Simulation summary

α-cristobalite SiO2(101) with 4.9 single silanols per nm², reaction O-Si(OEt)3* + H2O + H2O → O-Si(OH)(OEt)2* + EtOH + H2O (co-reactant's ligand exchange; following O-H* + Si(OEt)4 → O-Si(OEt)3* + EtOH; the grafted Si is bonded to one O of the surface), 1.63 nm² cell by transition-state theory on rev-vdW-DF2//r²SCAN+rVV10 (remark: r2SCAN+rVV10 missed its lab check on barriers; a lower path may exist) → log10 of the rate constant of crossing the barrier in s⁻¹ (from the adsorbed state, 100 °C) -6.5, log10 of the rate constant of crossing the barrier in s⁻¹ (from the adsorbed state, 200 °C) -2.7, log10 of the rate constant of crossing the barrier in s⁻¹ (from the adsorbed state, 300 °C) -0.3, log10 of the rate constant of crossing the barrier in s⁻¹ (from the adsorbed state, 400 °C) 1.4
(2×1)-reconstructed Si(100) surface with each dimer atom capped by a single F, etch step (*Si)2(*SiF)SiF + HF(g) → (*Si)2SiF2 + *SiHF (HF breaking the Si-Si dimer bond; biaxially strained by +2%), 1.23 nm² cell by transition-state theory on HSE06-D3(BJ)//r²SCAN+rVV10 with a ωB97M-V cluster correction (remark: r2SCAN+rVV10 missed its lab check on barriers) → log10 of the rate constant of crossing the barrier in s⁻¹ (from the adsorbed state, 25 °C) -13.4, log10 of the rate constant of crossing the barrier in s⁻¹ (from the adsorbed state, 250 °C) -2.3, log10 of the rate constant of crossing the barrier in s⁻¹ (from the adsorbed state, 600 °C) 3.5
otherwise H-covered Si(110), reaction GeH3* → GeH* + H2(g) (elimination from an adsorbed fragment; the group's H leaves with one of its own H atoms) at two bonded surface atoms (Ge-GeH3 and Ge-H), 1.25 nm² cell by transition-state theory on r²SCAN+rVV10 (remark: not checked against measurements; a higher saddle may lie on the way; the surface rearranged as it relaxed) → log10 of the rate constant of crossing the barrier in s⁻¹ (400 °C) 0.8, log10 of the rate constant of crossing the barrier in s⁻¹ (600 °C) 3.7, log10 of the rate constant of crossing the barrier in s⁻¹ (800 °C) 5.5, log10 of the rate constant of crossing the barrier in s⁻¹ (1000 °C) 6.8
Ge(001) 2×1 surface without co-adsorbates, reaction SbH* → Sb* + H* (decomposition of an adsorbed fragment; the group's H moves to a surface Ge atom that is two bonds from its site) bridging the two atoms of one dimer (Ge and Ge), 2.56 nm² cell by transition-state theory on RPBE//r²SCAN+rVV10 (remark: r2SCAN+rVV10 missed its lab check on barriers) → log10 of the rate constant of crossing the barrier in s⁻¹ (300 °C) 6.1, log10 of the rate constant of crossing the barrier in s⁻¹ (400 °C) 7.1, log10 of the rate constant of crossing the barrier in s⁻¹ (500 °C) 7.8
β-Si3N4(0001) at 6.0 Si-H/nm² plus 6.0 NH/nm², etch step (*N)2(*NH)SiH + HF(g) + NH3(g) → (*N)(*NH)SiHF + *NH + NH3(g) (HF breaking the Si-N back bond (to *N), with NH3 as the proton's relay), 1.50 nm² cell by transition-state theory on r²SCAN+rVV10 (remark: this method missed its lab check on barriers) → log10 of the rate constant of crossing the barrier in s⁻¹ (from the adsorbed state, 25 °C) -6.7, log10 of the rate constant of crossing the barrier in s⁻¹ (from the adsorbed state, 250 °C) 0.8, log10 of the rate constant of crossing the barrier in s⁻¹ (from the adsorbed state, 600 °C) 4.7